La_Cu substitutional defect in amorphous Cu₅₀Ta₅₀, arithmetic mean over sites / DFT (r2SCAN) (remark: not checked against measurements; a learned potential made the glass; only 1 site gave a value; sites were chosen for an easy hop of the host's atom) / hopping barrier to a neighbouring vacant Cu site: 0.18 eV